DFT results

At the r2SCAN level, orthorhombic CaPd<sub>2</sub>Si (calcium palladium silicide) (space group Pnma) shows a density of 6.61 g/cm³, an energy above the lowest-energy combination of other phases of -27 meV/atom, a cohesive energy of 4.58 eV atom⁻¹ and a DOS at the Fermi level of 0.36 per eV per atom.
According to r2SCAN+rVV10, rhombohedral Cd<sub>3</sub>ZnTe<sub>4</sub> (cadmium zinc telluride) (space group R3m) has an E<sub>f</sub> of -0.51 eV atom⁻¹.
At the r2SCAN+rVV10 level, orthorhombic Cd<sub>2</sub>ZnSe<sub>2</sub>S (space group Cmc2<sub>1</sub>) shows a density of 5.31 g/cm³, an energy above the lowest-energy combination of other phases of 22 meV/atom and a cohesive energy of 2.92 eV atom⁻¹.
At the r2SCAN level, LaGaTe2 (space group P21/m) shows a magnetic moment per atom of 0.00 μ_B/atom.
At the r2SCAN+U level, Th2TiO6 (space group P212121) shows a modulus of rigidity of 65 GPa and a Young's modulus E of 171 GPa.
At the r2SCAN level, orthorhombic HfBi<sub>2</sub> intermetallic (space group Pnnm) shows an E<sub>surf</sub> for the lowest-energy termination of the most easily formed face of 0.31 J/m² and a WF of the most easily formed facet in its most stable termination of 4.23 eV.
At the r2SCAN+rVV10 level, TlAgTiTe3 (space group P21/m) shows a calculated smallest direct gap of 0.28 eV and a calculated fundamental gap including spin–orbit effects of 0.16 eV.
According to r2SCAN+rVV10, tetragonal Ag<sub>2</sub>CuSbS<sub>4</sub> (space group I-4) has a volume per atom of 22.1 A^3/atom.
At the r2SCAN level, FeNiP (space group P-62m) shows a formation energy E<sub>f</sub> of the most favorable swap defect between two different elements of 0.18 eV.
At the r2SCAN level, the (0 0 1) facet of triclinic Cu<sub>3</sub>Nb<sub>2</sub>O<sub>8</sub> (copper niobium oxide) (space group P-1) (slab: large) shows a F adsorption energy (r2SCAN) of 0.717 eV.
At the derived from a search for surface states (r2SCAN) level, monoclinic AlTaO<sub>4</sub> (aluminum tantalum oxide) (space group C2/m) (remark: may differ on a face or cut of like energy) shows a bulk bandgap retention at the surface with a semilocal functional of 92 %.
At the G0W0@r2SCAN (with r2SCAN's spin-orbit coupling added) level, orthorhombic Ir<sub>2</sub>S<sub>7</sub> (iridium sulfide) (space group Pmmn) shows a smallest direct bandgap in single-shot GW (G₀W₀) with spin–orbit effects of 1.92 eV and a calculated difference between the direct and fundamental band gaps (G0W0+SOC) of 0.04 eV.